Simulation summary

compound  case  method  remark  result
InMe3 adsorbed on GaN(10-10), with one NH2 on each top Ga and one H on each top N  coverage 1.01 per nm², intact  r²SCAN+rVV10  -  E_def(surface) 0.40 eV; deformation energy of the adsorbate 0.18 eV; interaction energy of the strained adsorbate and surface in the distortion/interaction analysis -1.73 eV; E_c^nl contribution to E_ads -0.41 eV
AlMeCl2 adsorbed on bare monoclinic HfO2(-111)  coverage 0.76 per nm², intact  r²SCAN+rVV10  -  E_def(surface) 0.83 eV; deformation energy of the adsorbate 0.92 eV; interaction energy of the strained adsorbate and surface in the distortion/interaction analysis -5.19 eV; E_c^nl contribution to E_ads -0.42 eV
ClF₃ at the mono-H-terminated Si(110) surface, one H per topmost Si  coverage 0.80 per nm², intact  r²SCAN+rVV10  at best metastable, as a reacted form is lower in r2SCAN+rVV10  E_def(surface) 0.04 eV; deformation energy of the adsorbate 0.06 eV; interaction energy of the strained adsorbate and surface in the distortion/interaction analysis -0.46 eV; E_c^nl contribution to E_ads -0.16 eV; zero-point energy change upon adsorption (ΔZPE) 0.00 eV; highest adsorbate harmonic frequency 627 cm⁻¹
CO/Ge(100)-(2×1) with SH and H on opposite ends of each dimer and every SH on the same side of the row  coverage 0.78 per nm², intact  r²SCAN+rVV10  -  E_def(surface) 0.02 eV; deformation energy of the adsorbate 0.00 eV; interaction energy of the strained adsorbate and surface in the distortion/interaction analysis -0.16 eV; E_c^nl contribution to E_ads -0.10 eV; zero-point energy change upon adsorption (ΔZPE) 0.03 eV; highest adsorbate harmonic frequency 2179 cm⁻¹
aniline adsorbed on α-quartz SiO2(10-10) with 7.6 vicinal silanols per nm²  coverage 0.76 per nm², intact  r²SCAN+rVV10  -  E_def(surface) 0.29 eV; deformation energy of the adsorbate 0.07 eV; interaction energy of the strained adsorbate and surface in the distortion/interaction analysis -1.14 eV; E_c^nl contribution to E_ads -0.30 eV
B₂H₆ adsorption on clean P4_2/mnm SnO₂(110)  coverage 0.78 per nm², intact  r²SCAN+rVV10  at best metastable, as a reacted form is lower in r2SCAN+rVV10  E_def(surface) 0.08 eV; deformation energy of the adsorbate 0.04 eV; interaction energy of the strained adsorbate and surface in the distortion/interaction analysis -0.97 eV; E_c^nl contribution to E_ads -0.26 eV
aniline adsorbed on hydroxylated MgO(111), with 13.1 bridging OH per nm²  coverage 1.09 per nm², intact  r²SCAN+rVV10  -  E_def(surface) 0.19 eV; deformation energy of the adsorbate 0.06 eV; interaction energy of the strained adsorbate and surface in the distortion/interaction analysis -0.86 eV; E_c^nl contribution to E_ads -0.35 eV
MoO₂Cl₂ on an AlN(0001) slab with OH on three out of four top Al atoms and H₂O on the others  coverage 1.00 per nm², intact  r²SCAN+rVV10  the slab has an unscreened polarization field; the surface is metastable, as it has a lower form  E_def(surface) 0.89 eV; deformation energy of the adsorbate 1.03 eV; interaction energy of the strained adsorbate and surface in the distortion/interaction analysis -2.87 eV; E_c^nl contribution to E_ads -0.37 eV; zero-point energy change upon adsorption (ΔZPE) 0.03 eV; highest adsorbate harmonic frequency 988 cm⁻¹
Mo(CO)₆-adsorbed slab of hydroxylated β-Ga₂O₃(010) with 5.8 terminal OH and 5.8 bridging OH per nm²  coverage 0.73 per nm², intact  r²SCAN+rVV10  -  E_def(surface) 0.09 eV; deformation energy of the adsorbate 0.02 eV; interaction energy of the strained adsorbate and surface in the distortion/interaction analysis -0.88 eV; E_c^nl contribution to E_ads -0.51 eV
Cl₂ on anatase TiO₂(101) fluorinated to 5.2 nm⁻² terminal F plus 5.2 nm⁻² bridging F  coverage 0.86 per nm², intact  r²SCAN+rVV10  -  E_def(surface) 0.01 eV; deformation energy of the adsorbate 0.00 eV; interaction energy of the strained adsorbate and surface in the distortion/interaction analysis -0.27 eV; E_c^nl contribution to E_ads -0.17 eV; zero-point energy change upon adsorption (ΔZPE) 0.01 eV; highest adsorbate harmonic frequency 552 cm⁻¹
SiH2(NEt2)2 adsorbed on hydroxylated wurtzite ZnO(0001), with 5.6 bridging OH per nm²  coverage 0.69 per nm², intact  r²SCAN+rVV10  the slab has an unscreened polarization field; a bond of the surface opens  E_def(surface) 3.60 eV; deformation energy of the adsorbate 4.86 eV; interaction energy of the strained adsorbate and surface in the distortion/interaction analysis -10.50 eV; E_c^nl contribution to E_ads -0.97 eV
adsorption structure of OH on bare, non-hydroxylated m-WO₃(001)  coverage 0.92 per nm², intact  r²SCAN+rVV10  -  E_def(surface) 0.31 eV; deformation energy of the adsorbate 0.01 eV; interaction energy of the strained adsorbate and surface in the distortion/interaction analysis -1.39 eV; E_c^nl contribution to E_ads -0.16 eV; zero-point energy change upon adsorption (ΔZPE) 0.12 eV; highest adsorbate harmonic frequency 3385 cm⁻¹
AlEt3 adsorbed on θ-TaN(0001), with a full layer of NH in the places of the next N  coverage 1.12 per nm², intact  r²SCAN+rVV10  an idealized termination  E_def(surface) 0.82 eV; deformation energy of the adsorbate 0.84 eV; interaction energy of the strained adsorbate and surface in the distortion/interaction analysis -2.70 eV; E_c^nl contribution to E_ads -0.70 eV
W(NtBu)2(NMe2)2 adsorbed on bare Pt(111)  coverage 0.60 per nm², intact  r²SCAN+rVV10  -  E_def(surface) 0.59 eV; deformation energy of the adsorbate 3.37 eV; interaction energy of the strained adsorbate and surface in the distortion/interaction analysis -7.95 eV; E_c^nl contribution to E_ads -1.67 eV
CoCp2 adsorbed on bare hexagonal La2O3(0001)  coverage 0.83 per nm², intact  r²SCAN+rVV10  -  E_def(surface) 0.26 eV; deformation energy of the adsorbate 0.01 eV; interaction energy of the strained adsorbate and surface in the distortion/interaction analysis -1.05 eV; E_c^nl contribution to E_ads -0.45 eV
CO₂ adsorbate on a bare β-Si₃N₄(0001) slab  coverage 0.67 per nm², intact  r²SCAN+rVV10  the surface is metastable, as it has a lower form  E_def(surface) 1.81 eV; deformation energy of the adsorbate 3.38 eV; interaction energy of the strained adsorbate and surface in the distortion/interaction analysis -8.86 eV; E_c^nl contribution to E_ads -0.22 eV; zero-point energy change upon adsorption (ΔZPE) 0.09 eV; highest adsorbate harmonic frequency 1570 cm⁻¹
ruthenocene on clean Ag(111)  coverage 0.87 per nm², intact  r²SCAN+rVV10  -  E_def(surface) 0.01 eV; deformation energy of the adsorbate 0.00 eV; interaction energy of the strained adsorbate and surface in the distortion/interaction analysis -0.76 eV; E_c^nl contribution to E_ads -0.50 eV